Computed values

At the DFT-PBEsol level, trigonal AlBNP (space group P3m1) (+1% axial strain in the [11$\bar{2}$0] direction) shows a bulk modulus of 167 GPa.

At the DFT-PBEsol level, tetragonal MgZn$_2$O$_3$ (space group I$\bar{4}$m2) (+1.5% axial strain in the [001] direction) shows a bulk modulus of 136 GPa.

According to PET-MAD-S 1.6 (machine-learned potential), rhombohedral MoTiN$_2$ (space group R3m) has a bulk modulus of 216 GPa.

According to DFT-PBEsol, tetragonal ordered ZnSe$_{0.5}$Te$_{0.5}$ (space group P$\bar{4}$m2) has a bulk modulus of 57 GPa.

According to PET-OMAD-S (machine-learned potential), trigonal ordered Mg$_{0.5}$Cd$_{0.5}$Te (space group P3m1) has a bulk modulus of 37 GPa.

According to DFT-PBEsol, monoclinic ordered Mg$_3$Sb$_{0.5}$As$_{1.5}$ (space group Cm) has a bulk modulus of 53 GPa.

According to DFT-PBEsol, trigonal InGaAlN$_3$ (space group P3m1) (ε$_{biax}$ = -0.8% in the (0001) plane) has a bulk modulus of 177 GPa.

According to DFT-PBEsol, MgGeN2 (space group R-3m) has a bulk modulus of 198 GPa.